Computed values

OH⁻-induced splitting of Al(OH)<sub>2</sub>(H<sub>2</sub>O)-AsH<sub>2</sub> (AlAs model cluster) at its Al–As bond under aqueous conditions, hydrolysis in 1 M etchant with 3 extra explicit solvent waters / r²SCAN-D4/SMD//B3LYP-D4 (remark: this method missed its lab check; the change with temperature is unreliable; the metal has fewer neighbors than in many solids, so may react far more easily than its film; the metal may hold too few waters; ωB97M-V's barriers on metals are below measured ones) / log10 of the Eyring rate per bond in s⁻¹ (80 °C, 1 mol/L of etchant) 9.8
the aqueous cleavage of the Si-C bond of Si(OH)3-CH2F (a cluster model of a low-k film, as made or after a plasma) by HF, 3 further explicit waters, etchant at 1 mol/L, associative path / ωB97M-V/C-PCM//B3LYP-D4 (remark: this method missed its lab check; the change with temperature is unreliable) / log10 of the Eyring rate per bond in s⁻¹ (80 °C, 1 mol/L of etchant) -10.9
Si(CH<sub>3</sub>)F<sub>2</sub>–OSiH<sub>3</sub> + HF<sub>2</sub>⁻(aq) (Si–O cleavage, low-k SiCOH cluster model), 3 additional explicit H₂O, etchant at 1 mol L⁻¹, associative reaction path / r²SCAN-D4/SMD//B3LYP-D4 (remark: this method missed its lab check; the change with temperature is unreliable; the vibrations don't confirm a saddle) / log10 of the Eyring rate per bond in s⁻¹ (80 °C, 1 mol/L of etchant) 4.6
Si–Si oxidation in Si(OH)<sub>3</sub>–SiF<sub>3</sub> (Si cluster model) by CH3COOOH(aq), explicit solvation by 3 extra waters, 1 molar etchant, oxidation in more than one elementary step / LC-ωPBE-D3(BJ)/SMD//B3LYP-D4 (remark: this method missed its lab check; the change with temperature is unreliable) / log10 of the Eyring rate per bond in s⁻¹ (80 °C, 1 mol/L of etchant) 3.9
the aqueous cleavage of the Ge-Ge bond of GeH-Ge at a corner of a ten-atom cage cut from germanium and capped with H, as on a (111) face (a cluster model of germanium) by water, 3 further explicit waters, in pure water, direct path with no adduct / ωB97M-V/C-PCM//B3LYP-D4 (remark: this method missed its lab check; the change with temperature is unreliable; rough, as its top isn't a saddle; ωB97M-V's barriers for Ge and SiGe are far above those from measured etch rates) / log10 of the Eyring rate per bond in s⁻¹ (80 °C, in pure water) -15.0 / log10 of the Eyring rate per bond in s⁻¹ (160 °C, in pure water) -11.3
wet-etch cleavage of the Si-C bond of SiF<sub>3</sub>-CH<sub>2</sub>NH<sub>2</sub> by F⁻ in water (cluster stand-in for an as-deposited or plasma-exposed low-k film), 3 additional explicit H₂O, etchant at 1 mol L⁻¹, associative reaction path / DLPNO-CCSD(T)/CBS//B3LYP-D4 plus ωB97M-V/SMD solvation (remark: this method missed its lab check; the change with temperature is unreliable) / log10 of the Eyring rate per bond in s⁻¹ (80 °C, 1 mol/L of etchant) -4.4
aqueous-phase Si–C scission by F⁻ in the SiF<sub>3</sub>-CH<sub>2</sub>CH<sub>2</sub>SiH<sub>3</sub> cluster model of SiC or SiCO, 3 additional explicit H₂O, etchant at 1 mol L⁻¹, associative reaction path / PBE0-D3(BJ)/SMD//B3LYP-D4 (remark: this method missed its lab check; the change with temperature is unreliable) / log10 of the Eyring rate per bond in s⁻¹ (80 °C, 1 mol/L of etchant) -7.1
hydrolytic cleavage of the silicon–oxygen bond of the SiO<sub>2</sub> model compound SiF<sub>3</sub>-OSi(OH)<sub>3</sub> by H<sub>3</sub>O⁺ in aqueous acid, 4 additional explicit H₂O, etchant at 1 mol L⁻¹, associative reaction path / r²SCAN-D4/SMD//B3LYP-D4 (remark: this method missed its lab check; the change with temperature is unreliable; probably too high, as the hydronium must stay beside the bond) / log10 of the Eyring rate per bond in s⁻¹ (80 °C, 1 mol/L of etchant) 4.4 / log10 of the Eyring rate per bond in s⁻¹ (160 °C, 1 mol/L of etchant) 3.9
the aqueous cleavage of the Ge-H bond of GeH2(SiH3)-H (a cluster model of SiGe) by F⁻, 3 further explicit waters, etchant at 1 mol/L, direct path with no adduct / ωB97M-V/SMD//B3LYP-D4 (remark: this method missed its lab check; the change with temperature is unreliable; ωB97M-V's barriers for Ge and SiGe are far above those from measured etch rates) / log10 of the Eyring rate per bond in s⁻¹ (80 °C, 1 mol/L of etchant) -13.6
hydrolytic cleavage of the silicon–oxygen bond of the SiO<sub>2</sub> model compound SiF<sub>3</sub>-OSiH<sub>3</sub> by H2O in an aqueous medium, 1 extra explicit H2O, pure water, associative mechanism / DLPNO-CCSD(T)/CBS//B3LYP-D4 plus ωB97M-V/SMD solvation (remark: this method missed its lab check; the change with temperature is unreliable) / log10 of the Eyring rate per bond in s⁻¹ (80 °C, in pure water) 1.7 / log10 of the Eyring rate per bond in s⁻¹ (160 °C, in pure water) 2.3
the aqueous oxidation of the Si-Ge bond of SiH(OH)2-GeH3 (a cluster model of SiGe) by H2SO5, 3 further explicit waters, etchant at 1 mol/L, its parts already together, multistep oxidation / ωB97M-V/C-PCM//B3LYP-D4 (remark: this method missed its lab check; the change with temperature is unreliable; ωB97M-V's barriers for Ge and SiGe are far above those from measured etch rates) / log10 of the Eyring rate per bond in s⁻¹ (80 °C, 1 mol/L of preassociated etchant) -1.2 / log10 of the Eyring rate per bond in s⁻¹ (130 °C, 1 mol/L of preassociated etchant) -0.6
the aqueous cleavage of the B-O bond of B(OH)F-OSi(OH)3 (a cluster model of borosilicate glass) by HF with H3O⁺, 3 further explicit waters, etchant at 1 mol/L, its parts already together, associative path / ωB97M-V/C-PCM//B3LYP-D4 (remark: this method missed its lab check; the change with temperature is unreliable; rough, as its top isn't a saddle) / log10 of the Eyring rate per bond in s⁻¹ (80 °C, 1 mol/L of preassociated etchant) 6.1
the aqueous cleavage of the Si-Cl bond of Si(SiH3)3-Cl (a cluster model of silicon after a halogen's etch) by HF, 3 further explicit waters, etchant at 1 mol/L, associative path / DLPNO-CCSD(T)/CBS//B3LYP-D4 plus ωB97M-V/SMD solvation (remark: this method missed its lab check; the change with temperature is unreliable; a lower path may exist) / log10 of the Eyring rate per bond in s⁻¹ (80 °C, 1 mol/L of etchant) 5.8
wet chemical oxidation of the In-N bond in InN (cluster model InCl<sub>2</sub>(H<sub>2</sub>O)-NH<sub>2</sub>) by aqueous Br<sub>2</sub>, explicit solvation by 3 extra waters, 1 molar etchant, oxidation in more than one elementary step / LC-ωPBE-D3(BJ)/SMD//B3LYP-D4 (remark: this method missed its lab check; the change with temperature is unreliable; rough, as its top isn't a saddle; the metal has fewer neighbors than in many solids, so may react far more easily than its film; the metal may hold too few waters; ωB97M-V's barriers on metals are below measured ones) / log10 of the Eyring rate per bond in s⁻¹ (80 °C, 1 mol/L of etchant) 0.5
Si–N bond-breaking reaction between H<sub>3</sub>PO<sub>4</sub> and SiF<sub>3</sub>-NHSiH<sub>3</sub> (silicon nitride in the cluster approximation) under aqueous conditions, no further explicit waters, etchant at 1 mol/L, associative path / LC-ωPBE-D3(BJ)/SMD//B3LYP-D4 (remark: this method missed its lab check; the change with temperature is unreliable; ωB97M-V's Si-N barriers are far below those from measured etch rates) / log10 of the Eyring rate per bond in s⁻¹ (80 °C, 1 mol/L of etchant) 6.8 / log10 of the Eyring rate per bond in s⁻¹ (160 °C, 1 mol/L of etchant) 6.6
the aqueous oxidation of the Si-Ge bond of SiH2(GeH3)-GeH3 (a cluster model of SiGe) by HO2⁻, no further explicit waters, etchant at 1 mol/L, multistep oxidation / r²SCAN-D4/SMD//B3LYP-D4 (remark: this method missed its lab check; the change with temperature is unreliable; another path, with a much lower barrier, may be taken instead; with so few waters the barrier may be far off; ωB97M-V's barriers for Ge and SiGe are far above those from measured etch rates) / log10 of the Eyring rate per bond in s⁻¹ (80 °C, 1 mol/L of etchant) 8.0
rupture of the Al-N linkage in the AlF<sub>2</sub>(H<sub>2</sub>O)-NHAl(OH)<sub>2</sub>(H<sub>2</sub>O) cluster (a model of AlN) by H<sub>2</sub>O<sub>2</sub> with its O-O bond intact, in water, 3 additional explicit water molecules, 1 M etchant, pathway in which the metal first binds the incoming group / r²SCAN-D4/SMD//B3LYP-D4 (remark: this method missed its lab check; the change with temperature is unreliable; the metal has fewer neighbors than in many solids, so may react far more easily than its film; the metal may hold too few waters; ωB97M-V's barriers on metals are below measured ones; forms with a further bridge, which can be much lower, were left out) / log10 of the Eyring rate per bond in s⁻¹ (80 °C, 1 mol/L of etchant) 4.3
hydrolysis of the Si–O bond of Si(CH<sub>3</sub>)<sub>3</sub>-OH (a low-k organosilicate cluster model) in aqueous solution, 3 additional explicit water molecules, pure water, direct pathway without an adduct / r²SCAN-D4/SMD//B3LYP-D4 (remark: this method missed its lab check; the change with temperature is unreliable) / log10 of the Eyring rate per bond in s⁻¹ (80 °C, in pure water) -9.9 / log10 of the Eyring rate per bond in s⁻¹ (160 °C, in pure water) -7.3
reaction of HCl with Zn(OH)(H<sub>2</sub>O)<sub>2</sub>–SeH (model compound for ZnSe) that cleaves the Zn–Se linkage in aqueous solution, 3 more waters included explicitly, 1 mol dm⁻³ etchant with its components already associated, metal first takes up the new ligand / LC-ωPBE-D3(BJ)/SMD//B3LYP-D4 (remark: this method missed its lab check; the change with temperature is unreliable; the metal has fewer neighbors than in many solids, so may react far more easily than its film; the metal may hold too few waters; ωB97M-V's barriers on metals are below measured ones) / log10 of the Eyring rate per bond in s⁻¹ (80 °C, 1 mol/L of preassociated etchant) 4.3
the aqueous cleavage of the Si-N bond of SiF3-NHSiH3 (a cluster model of silicon nitride) by acid hydrolysis with H3O⁺, no further explicit waters, etchant at 1 mol/L, associative path / PBE0-D3(BJ)/SMD//B3LYP-D4 (remark: this method missed its lab check; the change with temperature is unreliable; with so few waters the barrier may be far off; ωB97M-V's Si-N barriers are far below those from measured etch rates) / log10 of the Eyring rate per bond in s⁻¹ (80 °C, 1 mol/L of etchant) -0.6 / log10 of the Eyring rate per bond in s⁻¹ (160 °C, 1 mol/L of etchant) 1.8
aqueous cleavage of the Ge-O bond of Ge(GeH3)(OH)2-OGeH3 (a cluster model of germanium's native oxide) by acid hydrolysis with H3O⁺, 3 additional explicit H₂O, etchant at 1 mol L⁻¹, associative reaction path / ωB97M-V/C-PCM//B3LYP-D4 (remark: this method missed its lab check; the change with temperature is unreliable; probably too high, as the hydronium must stay beside the bond) / log10 of the Eyring rate per bond in s⁻¹ (80 °C, 1 mol/L of etchant) 4.6 / log10 of the Eyring rate per bond in s⁻¹ (160 °C, 1 mol/L of etchant) 4.1
aqueous cleavage of the Si-As bond of SiH2(OH)-AsH2 (a cluster model of arsenic-doped silicon) by OH⁻ with N(CH3)4⁺, 3 extra explicit H2O, [preassociated etchant] = 1 M, associative mechanism / ωB97M-V/C-PCM//B3LYP-D4 (remark: this method missed its lab check; the change with temperature is unreliable) / log10 of the Eyring rate per bond in s⁻¹ (80 °C, 1 mol/L of preassociated etchant) 4.6
the aqueous cleavage of the Si-O bond of Si(OH)F2-OSiH3 (a cluster model of SiO2) by HF, 2 further explicit waters, etchant at 1 mol/L, associative path / ωB97M-V/C-PCM//B3LYP-D4 (remark: this method missed its lab check; the change with temperature is unreliable) / log10 of the Eyring rate per bond in s⁻¹ (80 °C, 1 mol/L of etchant) 4.3
the aqueous oxidation of the Si-Si bond of Si(OH)3-SiH2BH3⁻ (a cluster model of boron-doped silicon) by peracetic acid, 3 further explicit waters, etchant at 1 mol/L, multistep oxidation / r²SCAN-D4/SMD//B3LYP-D4 (remark: this method missed its lab check; the change with temperature is unreliable) / log10 of the Eyring rate per bond in s⁻¹ (80 °C, 1 mol/L of etchant) -0.6
water-induced Si–Si bond scission in the SiH<sub>2</sub>(SiH<sub>3</sub>)-SiH<sub>3</sub> cluster model of silicon in aqueous solution, 2 additional explicit water molecules, pure water, direct pathway without an adduct / ωB97M-V/C-PCM//B3LYP-D4 (remark: this method missed its lab check; the change with temperature is unreliable) / log10 of the Eyring rate per bond in s⁻¹ (80 °C, in pure water) -12.4 / log10 of the Eyring rate per bond in s⁻¹ (160 °C, in pure water) -9.2
hydrolysis of the Ge-H bond of Ge(GeH<sub>3</sub>)(SiH<sub>3</sub>)<sub>2</sub>-H (SiGe cluster model) in water, 3 additional explicit water molecules, pure water, direct pathway without an adduct / LC-ωPBE-D3(BJ)/SMD//B3LYP-D4 (remark: this method missed its lab check; the change with temperature is unreliable; ωB97M-V's barriers for Ge and SiGe are far above those from measured etch rates) / log10 of the Eyring rate per bond in s⁻¹ (80 °C, in pure water) -17.5 / log10 of the Eyring rate per bond in s⁻¹ (160 °C, in pure water) -13.2
Si–Br bond cleavage by F⁻ in Si(SiH<sub>3</sub>)<sub>3</sub>–Br (a cluster model of halogen-etched silicon) in aqueous solution, 6 additional explicit H₂O, etchant at 1 mol L⁻¹, associative reaction path / ωB97M-V/C-PCM//B3LYP-D4 (remark: this method missed its lab check; the change with temperature is unreliable; rough, as its top isn't a saddle) / log10 of the Eyring rate per bond in s⁻¹ (80 °C, 1 mol/L of etchant) 6.7
splitting of the germanium model compound Ge(GeH<sub>3</sub>)(OH)<sub>2</sub>-GeH<sub>3</sub> at the Ge-Ge bond by the HF<sub>2</sub>⁻ anion in water, 6 additional explicit H₂O, etchant at 1 mol L⁻¹, associative reaction path / PBE0-D3(BJ)/SMD//B3LYP-D4 (remark: this method missed its lab check; the change with temperature is unreliable; ωB97M-V's barriers for Ge and SiGe are far above those from measured etch rates) / log10 of the Eyring rate per bond in s⁻¹ (80 °C, 1 mol/L of etchant) -6.2
aqueous cleavage of the Ge-Si bond of Ge(OH)2-Si on an edge of a ten-atom cage cut from silicon and capped with H, as on a (100) face, with Si elsewhere (a cluster model of SiGe) by OH⁻, 3 additional explicit H₂O, etchant at 1 mol L⁻¹, associative reaction path / LC-ωPBE-D3(BJ)/SMD//B3LYP-D4 (remark: this method missed its lab check; the change with temperature is unreliable; ωB97M-V's barriers for Ge and SiGe are far above those from measured etch rates) / log10 of the Eyring rate per bond in s⁻¹ (80 °C, 1 mol/L of etchant) -1.1
the aqueous cleavage of the Si-Si bond of SiH(OH)-SiH2 in the ring SiH(OH)(SiH2)5 (a cluster model of amorphous silicon) by OH⁻, 3 further explicit waters, etchant at 1 mol/L, associative path / r²SCAN-D4/SMD//B3LYP-D4 (remark: this method missed its lab check; the change with temperature is unreliable) / log10 of the Eyring rate per bond in s⁻¹ (80 °C, 1 mol/L of etchant) 4.2
Si(OH)<sub>2</sub>F–CH<sub>3</sub> + NH<sub>2</sub>O⁻(aq) (Si–C cleavage, low-k SiCOH cluster model), 3 additional explicit H₂O, etchant at 1 mol L⁻¹, associative reaction path / ωB97M-V/C-PCM//B3LYP-D4 (remark: this method missed its lab check; the change with temperature is unreliable; B3LYP-D4 and ωB97M-V disagree, so the saddle may be misplaced) / log10 of the Eyring rate per bond in s⁻¹ (80 °C, 1 mol/L of etchant) -9.7
hydrolysis by water of the Si-Si bond of SiH<sub>3</sub>-SiH<sub>3</sub> in aqueous solution (cluster model of silicon), 6 additional explicit water molecules, pure water, associative mechanism / LC-ωPBE-D3(BJ)/SMD//B3LYP-D4 (remark: this method missed its lab check; the change with temperature is unreliable) / log10 of the Eyring rate per bond in s⁻¹ (80 °C, in pure water) -7.7 / log10 of the Eyring rate per bond in s⁻¹ (160 °C, in pure water) -5.4